| Formula | Theory | Remark | Result |
|---|---|---|---|
| single Ru adatom on Ni-substituted Cu(111) (Ni in 1/4 of the top layer) | r2SCAN+rVV10 | not checked against measurements; the added element's arrangement is assumed | E<sub>d</sub> (hopping, easiest direction) 0.577 eV |
| Ta adatom on Mo(110) | r2SCAN+rVV10 | this method missed its lab check on barriers | E<sub>d</sub> (hopping, easiest direction) 0.539 eV |
| single Rh adatom on Rh(111) with a 3:1 Rh:Al mixed surface layer | PBEsol | not checked against measurements; the added element's arrangement is assumed | E<sub>d</sub> (hopping, easiest direction) 0.329 eV |
| H adatom on W(110) | r2SCAN+rVV10 | this method missed its lab check on barriers | E<sub>d</sub> (hopping, easiest direction) 0.099 eV; E<sub>a</sub> for hopping along the second-fastest diffusion direction 0.239 eV |
| a single Ru adatom on Ru(0001) with Ga in a quarter of its top layer | PBEsol | not checked against measurements; functionals disagree on its spin; the added element's arrangement is assumed | E<sub>d</sub> (hopping, easiest direction) 0.803 eV |
| a single Pd adatom on Co(0001) | RPBE | the same calculation in r2SCAN+rVV10 missed its lab check on barriers | E<sub>d</sub> (hopping, easiest direction) 0.101 eV |
| one molybdenum adatom on a 1×1 commensurate niobium overlayer two atomic layers thick on Ta(110) | r2SCAN+rVV10 | not checked against measurements; the added element's arrangement is assumed | E<sub>d</sub> (hopping, easiest direction) 0.364 eV |
| one ruthenium adatom on a 1×1 commensurate platinum overlayer two atomic layers thick on Ir(111) | RPBE | not checked against measurements; the added element's arrangement is assumed | E<sub>d</sub> (hopping, easiest direction) 0.167 eV |